rev-vdW-DF2//r2SCAN+rVV10 run on bare Mo(110), reaction toluidine → C7H8N* + H* (by C-H scission; toluidine = p-toluidine), 1.12 nm² cell (remark: not checked against measurements) finished: reaction energy (from the separated reactants to the adsorbed products, with the surface annealed) = -3.91 eV
LDA on r2SCAN+rVV10 geometries run on Sr substituting for Al at the 180° domain wall on (11-20) in wurtzite AlN, armchair-type IDB, defect with net charge -1e, defect coverage of one per 107 Å², planar wall displacement (remark: not checked against measurements; uncorrected for its images' field, which can attract the wall) finished: barrier for the wall to step through the defect (easier direction) = 1.822 eV, barrier for the wall to step through the defect (harder direction) = 1.822 eV, highest overall climb for the wall to pass the defect (easier direction) = 2.215 eV, highest overall climb for the wall to pass the defect (harder direction) = 2.216 eV